Simulation summary

Task: estimate the DFT (r2SCAN) result for a film of CoAl on SiGe(110).
Answer: interface energy 1.24 J/m²

Task: estimate the DFT (r2SCAN) result for a film of LaRu₂ on 6H-SiC(0001).
Answer: interface energy 0.55 J/m²

Task: estimate the DFT (r2SCAN) result for a film of ScGa on ZnSe(001).
Answer: interface energy -1.09 J/m²

Task: estimate the DFT (r2SCAN) result for a film of Pb on ZnTe(110).
Answer: interface energy 0.25 J/m²

Q: What does DFT (r2SCAN) give for a film of Sr₅Ge₃ on Si(110)?
A: The interface energy is 0.67 J/m².

Q: What does DFT (r2SCAN) give for TiGa3 on O-terminated diamond(001)?
A: The interface energy is -4.94 J/m².

Q: What does DFT (r2SCAN) give for a film of Hf₃Si₂ on Si(111), with interfacial F?
A: The interface energy is 0.00 J/m².

Q: What does DFT (r2SCAN) give for a film of IrSn on Ga₂AsP(001)?
A: The interface energy is 0.73 J/m².